Simulation summary

| Crystal | Space group | Case | Method | Remark | Surface energy per unit area [J m-2] | measured |
|---|---|---|---|---|---|---|
| monoclinic Ge$_2$BiSbTe$_5$(010) slab | No. 8 | 6.1 Å slab | PBE | doubtful: it includes the strain energy of another functional's geometry | 0.09 | - |
| rutile TiO$_2$(001) slab | No. 136 | 4.5 Å slab | PET-OMAD-S (machine-learned potential) | - | 2.06 | TiO2 (rutile, P42/mnm): mean surface energy 2.2 J/m² (calorimetry) |
| orthorhombic ordered Na$_2$Zn$_{0.5}$Cd$_{0.5}$S$_2$(001) slab | No. 23 | 16.3 Å slab | LDA | doubtful: it includes the strain energy of another functional's geometry | 0.44 | - |
| PdAuSn8 | C222 | (010) surface, 11.5 Å film | revPBE | doubtful: it includes the strain energy of another functional's geometry | 0.36 | - |
| LiMgN | P42/mmc | (101) surface, 5.8 Å film | PBEsol | - | 0.77 | - |
| Mg2CeLa | Fm-3m | (110) surface, 5.4 Å film | WC | doubtful: it includes the strain energy of another functional's geometry | 0.82 | - |
| wurtzite MgS(10-10) slab | No. 186 | 10.5 Å slab | MACE-MPA-0 (machine-learned potential) | - | 0.53 | - |
| orthorhombic InGa$_2$P$_2$As(100) slab | No. 44 | 6.1 Å slab | PBE | - | 0.63 | - |
| cuprostibite (Cu$_2$Sb) | - | (100) surface plane, 6.1 Å slab | PBE | - | 0.82 | - |
| tetragonal HfSnS$_4$(110) slab | No. 88 | 6.6 Å slab | PBE | - | 0.46 | - |
| monoclinic ordered Ga$_{0.25}$Al$_{0.75}$N(010) slab | No. 8 | 4.7 Å slab | PBE | - | 2.15 | - |
| Co3Se4 | C2/m | (001) surface, 5.3 Å film | rSCAN | doubtful: it includes the strain energy of another functional's geometry | 1.01 | - |